DFT results

At the r²SCAN level, CsNa₂As [R3m, #160] (with the lattice vectors of CsNa₂P) shows a mean distance to the nearest neighbour of 3.061 Å and a mean distance from the As site to its 6 nearest neighbours of 2.932 Å.
At the r²SCAN level, ordered In₀.₂Al₀.₈P₀.₂As₀.₈ [R3m, #160] (ε = +1.5% along [0001], all other strain components zero) shows a mean distance to the nearest neighbour of 2.465 Å, a shortest distance from P to its first shell of neighbours of 2.399 Å and a longest distance from P to its first shell of neighbours of 2.450 Å.
According to r²SCAN, HfCuSn [P6₃mc, #186] (ε = +2% along [11̄00], all other strain components zero) has a mean distance to the nearest neighbour of 2.694 Å, a shortest distance from Sn to its first shell of neighbours of 2.628 Å and a longest distance from Sn to its first shell of neighbours of 3.091 Å.
According to r²SCAN, chalcopyrite ZnGeP2 [I-42d] (+3.6% biaxial strain in the (001) plane, other dimensions held) has a mean distance to the nearest neighbour of 2.391 Å, a shortest distance from Zn to its first shell of neighbours of 2.428 Å and a longest distance from Zn to its first shell of neighbours of 2.428 Å.